First-principles data

crystal & system & theory & remark & energy of the initial state relative to the neutral dangling bond alone and NH3 in the gas [eV] & energy of the final state relative to the neutral dangling bond alone and NH3 in the gas [eV] \\
\hline
Ga3≡As• dangling bond near the HfO$_2$/GaAs(110) interface & 1.2 Å into the GaAs from interface 2, the lower (110) face of GaAs against HfO2, total charge 0, reaction: As• + NH3 → As-NH2 + H & RPBE & one path at one site in one model; the released atom ends up bonded, not free; not checked against measurements & 0.67 & 2.38 \\